With optB88-vdW//rev-vdW-DF2, we obtain for CH3O/Ir(211) with 1.6 acac nm⁻² preadsorbed (1.82 nm² cell, acac: acetylacetonate) (remark: the same calculation in rev-vdW-DF2 missed its lab check on clean surfaces; the layer has a lower arrangement that the search missed; the search may have missed a lower arrangement of the layer; the clean surface's cell may differ in width) an adsorption energy relative to that on the clean surface (positive = destabilized) of 0.06 eV.
Calculations on the reaction La-O + HCl → La-Cl + H-O of one molecule with one La-O bond in La2O3 with an amorphous structure (at one 2.78 Å bond picked for a low transition state and for a low product, with the attacked La bonded to 7 O, and the leaving O to 4 La at angles of 83°, 103° and 163° to the bond, before the molecule comes) with r2SCAN+rVV10 (remark: a learned potential made the glass) yield a q_Bader(attacked La) of 2.12 e and a Bader effective charge of the departing O atom of -1.39 e.
Calculations on a surface Ge atom (bonded to 3 Ge, and to N of the adsorbate; 0.6 Å below the adsorbate-free surface's top heavy atom; one of 2 alike) beside intact adsorbed SiH(NMe2)3 on adsorbate-free Ge(100) with buckled Ge-Ge dimers in a p(2×2) arrangement (surface concentration Γ = 0.78 nm⁻²) with PBEsol ΔSCF on r2SCAN+rVV10 geometries (remark: its lab check passed, but had no case like this; a 3p hole stands in for the 3d one) yield a Ge 3d5/2 core-level binding energy (CLBE, from the surface's pre-adsorption vacuum level, aligned to one measured peak) of 34.24 eV and a Ge 3d5/2 core-level shift with respect to the substrate line of 0.42 eV.
Calculations on a surface O atom (bonded to Ti, and to Ti of the adsorbate; 0.4 Å above the adsorbate-free surface's top heavy atom) beside the adsorbed product of the step O-TiBr3* + H2O → O-TiBr2(OH)* + HBr (earlier: TiBr4 binds at O-H and loses Br as HBr) on hydroxylated anatase TiO2(001) at a terminal OH coverage of 4.7 nm⁻² (surface concentration Γ = 0.78 nm⁻²) with PBEsol ΔSCF on r2SCAN+rVV10 geometries (remark: its lab check passed, but had no case like this; the real surface's full reconstruction is left out; the product may have lower forms) yield an O 1s core-level binding energy (CLBE, from the surface's pre-adsorption vacuum level, aligned to one measured peak) of 535.66 eV and an O 1s core-level shift with respect to the substrate line of -0.03 eV.
With LC-ωPBE-D3(BJ)/SMD//B3LYP-D4, we obtain for aqueous acid attack by H3O⁺ on cluster-modeled SiO2 (Si(OSiH3)F2-OSiH3) with hydrolytic Si-O bond rupture (associative path, 1 extra explicit water, 1 M etchant) (remark: this method missed its lab check; with so few waters the separated reactants lie too high, so the etchant seems too reactive) a relative Gibbs energy of the pre-reactive complex (25 °C, separated reactants as zero) of 39.8 kJ/mol, a relative Gibbs energy of intermediate 1 (adduct, 25 °C, separated reactants = 0) of 88.5 kJ/mol, a relative free energy of the second transition structure (H transfer) at 25 °C, with the sum of the isolated reactants set to zero of 104.3 kJ/mol, a relative Gibbs energy of the adduct INT2 (25 °C, separated reactants as zero) of 89.4 kJ/mol, a relative Gibbs energy of intermediate 3 (adduct, 25 °C, separated reactants = 0) of 89.8 kJ/mol and a Gibbs free energy of TS3 (H transfer) relative to the separated reactants at 25 °C of 102.4 kJ/mol.
With DFT-HSE06, we obtain for S on a lattice site complexed with N at an interstitial site (S_{Si}–N_{i}) in diamond cubic Si (charge 0, spin 1/2, about Cs symmetry, nucleus: Si with 1 S at 2.34 Å and 3 Si at 2.34 to 2.36 Å, with the most spin, mean of 2 alike) (remark: the cell is far too small for this state; the isotropic part lacks core polarization) a ²⁹Si principal hyperfine coupling constant (smallest in magnitude) of -34.0 MHz, a ²⁹Si principal hyperfine coupling constant (intermediate in magnitude) of -34.3 MHz and a ²⁹Si principal hyperfine coupling constant of largest magnitude of -58.3 MHz.
Calculations on a Si dangling bond (backed by two Ge and one Si) with added OH (charge 0; 0.3 Å into the amorphous SiO2 from the Si0.75Ge0.25/SiO2 interface at the channel's lower face; nearest its centre are O at 0.5 Å, H at 1.0 Å and Si at 1.3 Å) in a stack of HfO2/SiO2 on strained Si0.75Ge0.25(001) with the in-plane lattice constant of Si with PBEsol on HSE06 geometries (remark: atoms' shifts narrowly missed their lab check; one small model of the interface; the alloy is an ordered stand-in) yield an initial-state Si 2p BE with the defect minus that without it, for one atom 4.7 Å from the defect center of 0.03 eV.
With r2SCAN with half a core hole, we obtain for an O atom (neighbours Ga at 1.83 Å (which has 4 O), Ga at 1.89 Å (4 O), Ga at 1.92 Å (4 O); 2.22 Å from the defect) at an O vacancy (charge +2; the missing O was bonded to 3 Ga; nearest metals Ga at 2.0 Å, Ga at 2.1 Å, Ga at 2.2 Å, Ga at 2.9 Å and Ga at 3.5 Å) in amorphous In-Ga-Zn oxide (In:Ga:Zn = 1:4:1) (1 eV broadening, energy scale calibrated to ZnO's measured peak) (remark: not checked against measurements; a learned potential made the glass; includes a lasting rearrangement of the glass) an O K-edge absorption intensity at the top of peak 1 of 3 (as a cross section) of 1.28 Mb, a X-ray absorption cross-section σ at the 2nd of 3 O K-edge peaks of 0.96 Mb and an O K-edge XANES intensity at the top of peak 3 of 3 (as a cross section) of 0.62 Mb.